Simulation summary

Formula, Space group, System, Functional, Remark, Result, measured
MoSTe, "R3m, No. 160", -, PBE+D3(BJ), -, crystal density 6.949 g/cm³; average nearest-neighbor distance 2.516 angstrom; unit cell dimension a 3.326 angstrom; unit-cell parameter c 19.12 angstrom; average Mo-site bond length (6 nearest neighbors) 2.565 angstrom, -
W₃GeO₈, "Pmmm, No. 47", -, r²SCAN, -, crystal density 9.643 g/cm³; average nearest-neighbor distance 1.935 angstrom; unit cell dimension a 2.758 angstrom; unit-cell parameter b 6.791 angstrom; unit-cell parameter c 6.914 angstrom; average W-site bond length (6 nearest neighbors) 2.020 angstrom, -
Ge₂SiC, "R3m, No. 160", under 12 GPa pressure, PBE, -, crystal density 5.419 g/cm³; average nearest-neighbor distance 2.036 angstrom; smallest first-neighbour distance of germanium 2.065 angstrom; maximum first-shell Ge–neighbour separation r_max 2.895 angstrom; relative change in volume ΔV/V0 -12.69 %, -
hexagonal close-packed metallic rhodium, -, -, PBE, doubtful, crystal density 12.13 g/cm³, Rh (Fm-3m): density 12.42 g/cm³ (initial density of shock-test samples)
ordered Sc₀.₅Al₀.₅BN₂, "P-6m2, No. 187", -, rev-vdW-DF2, -, crystal density 2.821 g/cm³; average nearest-neighbor distance 1.755 angstrom; unit cell dimension a 3.040 angstrom; unit-cell parameter c 11.00 angstrom; average Sc-site bond length (3 nearest neighbors) 1.755 angstrom, -
LaCaBi, "I4/mmm, No. 139", -, PBEsol, -, crystal density 6.720 g/cm³; average nearest-neighbor distance 3.248 angstrom; unit cell dimension a 4.641 angstrom; unit-cell parameter c 17.81 angstrom; average La-site bond length (8 nearest neighbors) 3.350 angstrom, -
nickel(II) aluminate spinel, -, [110] axis strained uniaxially by -0.75%, PBEsol, -, crystal density 4.473 g/cm³; average nearest-neighbor distance 1.915 angstrom; smallest first-neighbour distance of oxygen 1.909 angstrom; maximum first-shell O–neighbour separation r_max 1.938 angstrom; mean transverse normal strain 0.276 %, "unstrained NiAl2O4 (cubic, Fd-3m): density 4.45 g/cm³ (theoretical density)"
MgZn₂S₃, "Imm2, No. 44", -, PBEsol, -, crystal density 3.423 g/cm³; average nearest-neighbor distance 2.340 angstrom; unit cell dimension a 3.850 angstrom; unit-cell parameter b 11.58 angstrom; unit-cell parameter c 5.469 angstrom; average S-site bond length (4 nearest neighbors) 2.364 angstrom, -
Cu₂NI, "C2, No. 5", -, PBEsol, -, crystal density 5.763 g/cm³; average nearest-neighbor distance 2.028 angstrom; unit cell dimension a 5.057 angstrom; unit-cell parameter b 5.061 angstrom; unit-cell parameter c 6.520 angstrom; β (conventional cell) 112.2 degrees, -
Ba₂Hf₂O₅S, "Pmmm, No. 47", -, PBE, -, crystal density 7.389 g/cm³; average nearest-neighbor distance 2.289 angstrom; unit cell dimension a 4.170 angstrom; unit-cell parameter b 4.777 angstrom; unit-cell parameter c 8.388 angstrom; average first-shell bond length around the Hf site 2.074 angstrom, -
ordered PdGe₀.₅Si₀.₅, "P2₁/m, No. 11", -, PBEsol, -, crystal density 8.566 g/cm³; average nearest-neighbor distance 2.452 angstrom; unit cell dimension a 5.659 angstrom; unit-cell parameter b 3.467 angstrom; unit-cell parameter c 6.197 angstrom; β (conventional cell) 90.09 degrees, -
CuAl₄, "R-3m, No. 166", -, PBE, -, crystal density 3.704 g/cm³; average nearest-neighbor distance 2.696 angstrom; unit cell dimension a 2.830 angstrom; unit-cell parameter c 33.24 angstrom; average Cu-site bond length (6 nearest neighbors) 2.607 angstrom, -